DFT results

transition-state theory on rev-vdW-DF2//r2SCAN+rVV10 gives the reaction O-H* + LaCp3 → O-La(C5H5)2* + CpH (LaCp3 = tris(cyclopentadienyl)lanthanum) at a full inhibitor layer of (dimethylamino)trimethylsilane (bound by SiMe3(NMe2) + H* → SiC3H9* + C2H7N; 2.5 per nm²), less one molecule per cell, on a-HfO2 with a surface OH coverage of 6.7 per nm² (1.19 nm² supercell, gas pressure 10 Pa) (remark: not checked against measurements; one patch of a glass that a learned potential made; with estimated vibrations) an E_a(from adsorbed state, 250 °C) in the Arrhenius rate law of 1.09 eV, a log10 k_fwd (k_fwd in s⁻¹, adsorbed reactant) at 250 °C of 2.6, a log10 of the back-reaction rate constant in s⁻¹ at 250 °C of 8.2 and a log10 of the fraction of impinging molecules that react at 250 °C of -6.6.

transition-state theory on rev-vdW-DF2//r2SCAN+rVV10 predicts that the reaction Ru(EtCp)(dmpd) → C14H19Ru* + H* (by C-H scission; Ru(EtCp)(dmpd) = (2,4-dimethylpentadienyl)(ethylcyclopentadienyl)ruthenium) at a full inhibitor layer of acetylacetone (enol) (bound by Hacac → C5H7O2* + ½ H2; 2.7 per nm²), less one molecule per cell, on bare Cu(111) (1.48 nm² cell, gas at 10 Pa) (remark: not checked against measurements; the inhibitors move aside, over an unknown barrier; with estimated vibrations) has an E_a(from adsorbed state, 250 °C) in the Arrhenius rate law of 1.49 eV, a log10 k_fwd (k_fwd in s⁻¹, adsorbed reactant) at 250 °C of -0.3, a log10 of the back-reaction rate constant in s⁻¹ at 250 °C of 6.2 and a log10 of the fraction of impinging molecules that react at 250 °C of -11.3.

transition-state theory on ωB97M-V//r2SCAN+rVV10 predicts that the reaction O-H* + MoO2(acac)2 → O-MoO2(acac)* + Hacac (MoO2(acac)2 = bis(acetylacetonato)dioxomolybdenum) at a full inhibitor layer of bis(dimethylamino)dimethylsilane (bound by SiMe2(NMe2)2 + H* → SiC4H12N* + C2H7N; 1.8 per nm²) on a-Al2O3 with a surface OH coverage of 7.2 per nm² (1.11 nm² supercell, gas pressure 10 Pa) (remark: not checked against measurements; a higher saddle may lie on the way; an unconfirmed saddle; one patch of a glass that a learned potential made; the slab has a lower form; with estimated vibrations) has a log10 of the back-reaction rate constant in s⁻¹ at 250 °C of -0.2 and a log10 of the fraction of impinging molecules that react at 250 °C of -8.8.

RPBE//r2SCAN+rVV10 predicts that the reaction C2H5S* → C2H5* + S* at a full inhibitor layer of diethyl disulfide (bound by Et2S2 → 2 C2H5S*; 2.8 per nm²) on clean (100)-oriented TiN surface (surface cell area 1.78 nm²) (remark: r2SCAN+rVV10 missed its lab check on layers' densities and losses; the products may lie far above their lowest places) has a reaction energy before product desorption of 1.69 eV.

optB88-vdW//r2SCAN+rVV10 predicts that the reaction O-H* + Hf(MeCp)2Me(OMe) → O-Hf(MeCp)2Me* + MeOH (Hf(MeCp)2Me(OMe) = methoxo(methyl)bis(methylcyclopentadienyl)hafnium) on dried a-SiO2 with strained, exposed Si sites and 1.4 free OH/nm² (surface cell area 1.45 nm²) (remark: not checked against measurements; one patch of a glass that a learned potential made; the slab has a lower form) has a net reaction energy with reactants and products at infinite separation of -1.10 eV.

rev-vdW-DF2//r2SCAN+rVV10 gives the reaction Ru(tmm)(CO)3 → Ru(tmm)(CO)2* + CO* (Ru(tmm)(CO)3 = tricarbonyl(trimethylenemethane)ruthenium) at a full inhibitor layer of 1-octanethiol (bound by OctSH → C8H17S* + ½ H2; 5.7 per nm²) on clean (0001) surface of ruthenium (surface cell area 1.57 nm²) (remark: not checked against measurements; the inhibitors move aside, over an unknown barrier) a reaction energy before product desorption, relative to the separated reactants of 2.10 eV.

transition-state theory on rev-vdW-DF2//r2SCAN+rVV10 gives the reaction C8H20NSi* → CH2* + C7H18NSi* at a full inhibitor layer of butyl(dimethylamino)dimethylsilane (bound by SiMe2(nBu)(NMe2) → SiC8H20N* + ½ H2; 2.0 per nm²) on clean (110) surface of tungsten (surface cell area 1.48 nm²) (remark: r2SCAN+rVV10 missed its lab check on layers' densities and losses; faster ways of decomposing weren't searched; the product can fall back, so it assumes a further step that takes 1 s; the products may lie far above their lowest places; with estimated vibrations) a log10 of net reaction events per site per second at 150 °C, disregarding competing reactions of 9.7, a log10 of net reaction events per site per second at 250 °C, disregarding competing reactions of 7.7, a log10 of net reaction events per site per second at 350 °C, disregarding competing reactions of 6.3 and a log10 of net reaction events per site per second at 450 °C, disregarding competing reactions of 5.4.

r2SCAN+rVV10 gives the reaction C2H5S* → C2H5* + S* at a full inhibitor layer of diethyl disulfide (bound by Et2S2 → 2 C2H5S*; 2.6 per nm²) on clean (110) surface of molybdenum (surface cell area 1.54 nm²) a S–C separation at the saddle point for the bond that breaks of 2.26 Å, a lower limit of the transition-state imaginary frequency of 357 cm⁻¹ and a zero-point energy correction to the activation energy of -0.09 eV.

transition-state theory on optB88-vdW//r2SCAN+rVV10 gives the reaction Ru(C6H6)(chd) → C12H13Ru* + H* (by C-H scission; Ru(C6H6)(chd) = (benzene)(1,3-cyclohexadiene)ruthenium) on clean C54-TiSi2(001) (1.57 nm² supercell, gas pressure 10 Pa) (remark: r2SCAN+rVV10 missed its lab check on sticking probabilities; a higher saddle may lie on the way; the slab has a lower form) a log10 of the back-reaction rate constant in s⁻¹ at 250 °C of 9.3 and a log10 of the fraction of impinging molecules that react at 250 °C of 0.0.